{"compound": "TiPBr", "space_group": "P3m1, trigonal", "system": "Ge substitutional on P, site fraction 1/9", "method": "r2SCAN+D3(BJ)", "substitutional energy [eV]": 2.18}
{"compound": "β-Si₃N₄", "space_group": "P6₃/m, hexagonal", "system": "Sb substitutional on Si, site fraction 1/12", "method": "PBE", "substitutional energy [eV]": 6.88}